Computed values

## ZnNi15Ge4 in P4/mmm
r²SCAN results
magnetic moment: 0.1 μB/atom

## copper chromium diselenide in R3m
r²SCAN results
magnetic moment: 0.0 μB/atom

## In2UI8 in C2/m
r2SCAN+rVV10 results
magnetic moment: 0.0 μB/atom

## Fe2Sc6Te in Immm
r²SCAN results
magnetic moment: 0.1 μB/atom

## Fe2(SeO3)3·H2O in P21/c
r2SCAN+U results
magnetic moment: 0.0 μB/atom

## CuCo2Y3 in P4/mmm
r²SCAN results
magnetic moment: 0.0 μB/atom

## MnU2N3 in Immm
r²SCAN results
magnetic moment: 0.3 μB/atom

## Zr2FeNaF11 in C2/m
r2SCAN+U results
magnetic moment: 0.0 μB/atom

## NpAuCsS3 in Cmcm
r2SCAN+rVV10 results
magnetic moment: 0.5 μB/atom

## PuCe2Cs2Se6 in C2/m
r2SCAN+rVV10 results
magnetic moment: 0.0 μB/atom

## Sr2Cu2GaAlO7 in Ima2
r²SCAN results
magnetic moment: 0.0 μB/atom

## V6Mo3Cr in P21/m
r²SCAN results
magnetic moment: 0.0 μB/atom

## TcNbO4 in I41md
r²SCAN results
magnetic moment: 0.0 μB/atom

## AgCuPO4 in Pbca
r²SCAN results
magnetic moment: 0.0 μB/atom

## Co2Ni5Ir2 in P-1
r²SCAN results
magnetic moment: 1.0 μB/atom

## HfTi2Te in Pnma
r²SCAN results
magnetic moment: 0.0 μB/atom

## MnAlO4 in I41md
r2SCAN+U results
magnetic moment: 0.3 μB/atom

## Ga3Ca2Ba2 in C2/m
r²SCAN results
magnetic moment: 0.0 μB/atom

## MoScO4 in Pbcn
r2SCAN+U results
magnetic moment: 0.0 μB/atom

## CoPdSe3 in P-1
r²SCAN results
magnetic moment: 0.2 μB/atom

## Am6NpO12 in R-3
r²SCAN results
magnetic moment: 1.9 μB/atom

## Ni3MnMg2 in P63/mmc
r²SCAN results
magnetic moment: 0.7 μB/atom

## K2Co(HPO3)2·2H2O in C2/m
r2SCAN+U results
magnetic moment: 0.0 μB/atom

## Cu2Rh3Y in P6/mmm
r²SCAN results
magnetic moment: 0.0 μB/atom

## barium monoferrite (BaFe2S4) in I4/m
r²SCAN results
magnetic moment: 0.0 μB/atom

## CoCrTi in Amm2
r²SCAN results
magnetic moment: 0.2 μB/atom

## alluaudite-type AgMn3H2As3O12
r2SCAN+U results
magnetic moment: 0.0 μB/atom

## FeSb2 in Pnnm
r²SCAN results
magnetic moment: 0.1 μB/atom

## CsKNiC4N4 in C2/c
r²SCAN results
magnetic moment: 0.0 μB/atom

## PdCu2TlBr8 in P2/m
r2SCAN+rVV10 results
magnetic moment: 0.0 μB/atom

## Fe11InO16 in Cmcm
r2SCAN+U results
magnetic moment: 0.8 μB/atom

## Ga2PtIrFe2Ti2 in P-4m2
r²SCAN results
magnetic moment: 0.0 μB/atom